CrAl₁₂ in Im-3, cubic by MACE-MPA-0 (machine-learned potential) (remark: without LO-TO splitting) => highest Γ-point phonon frequency 288 cm^-1